Nb2Co3Ga [P6_3/mmc, hexagonal] | r²SCAN | Nb 4d partial density of states at the Fermi level per eV per Nb atom 0.78 | Co 3d partial density of states at the Fermi level per eV per Co atom 0.67 | Ga 4s partial density of states at the Fermi level per eV per Ga atom 0.015 | Ga 4p partial density of states at the Fermi level per eV per Ga atom 0.29